Calculated properties

According to PET-OMat-S+D3(BJ) (machine-learned potential), CsRbPb₂I₆ (#31) (remark: without LO-TO splitting) has a highest Γ-point phonon frequency of 119 cm-1.
At the r2SCAN+D3(BJ) level, Al₂IClBr₄ (#1) shows an effective mass of electrons of 0.87 m₀.
At the r2SCAN+D3(BJ) level, InGa₃Se₄I₄ (#1) shows a volumetric mass density of 4.828 g/cc, a nearest-neighbor distance averaged over all atoms of 2.502 angstrom, a cell parameter a of 7.878 angstrom, a length of lattice vector b of 7.943 angstrom, a c-axis length of 8.172 angstrom and an average nearest-neighbor distance around Ga (CN = 4) of 2.481 angstrom.
According to GW (G0W0 from PBE), CaSnF₆ (#149) (at 4 GPa) has a calculated bandgap of 9.74 eV.